SiC in P63mc, O_C at the C core of the basal-plane 90° Shockley partial dislocation, 4H polytype, Burgers vector 1/3⟨1-100⟩, line along ⟨11-20⟩, glide plane (0001), core structure: glide set, with the single-period reconstruction, one defect per 12.3 Å of line by HSE06 on r²SCAN geometries (remark: not checked against measurements) → stable q (core site, E_F − E_V = E_g/2) 0.00 e, most stable charge state in the bulk with the Fermi level at mid-gap 2 e, bulk defect level (+2/+1) above E_v 2.12 eV, bulk defect level (+1/0) above E_v 2.33 eV
extra Ga atom in amorphous SiO2 with one OH group per six Si, E_F = E_CBM − E_g/2 by PBEsol on r²SCAN geometries (remark: not checked against measurements; the glass is a bond-switching model) → ground-state charge state 1 e